First-principles data

Compound & Theory & Remark & log10 of the site-normalized backward rate constant in s⁻¹ at unit coverages, 300 °C \\
\hline
formation of TiCl3* and CH3* from Ti(CH3)Cl3* on (021)-oriented C49-TiSi2 with silicon termination (axis convention a < c < b) & harmonic transition-state theory on rev-vdW-DF2 & this method missed its lab check on barriers; the surface itself rearranges; DFT didn't follow the whole path & -6.8 \\
NbI5* + SiCl3* → NbI4* + SiCl3I* on NbSi2(10-12) (Si termination) & harmonic transition-state theory on RPBE//rev-vdW-DF2 & the surface itself rearranges; further bonds break past the saddle & 3.2 \\